First-principles data

| Compound | Symmetry | System | Method | Result |
|---|---|---|---|---|
| Fe2HfGe | No. 225 | - | vdW-DF | Voigt-Reuss-Hill Poisson ratio ν_VRH 0.271; isotropic aggregate VP 5.902 km s⁻¹; speed of sound (shear waves, polycrystal) 3.308 km s⁻¹; θD from elastic constants 455.2 K |
| Al2Sr6O | No. 225 | - | DFT (PBEsol) | Voigt-Reuss-Hill Poisson ratio ν_VRH 0.337 |
| SnSrS3 | No. 221 | pressure: 12 GPa | DFT-LDA | Voigt-Reuss-Hill Poisson ratio ν_VRH 0.338; isotropic aggregate VP 6.159 km s⁻¹; speed of sound (shear waves, polycrystal) 3.046 km s⁻¹; θD from elastic constants 367.6 K |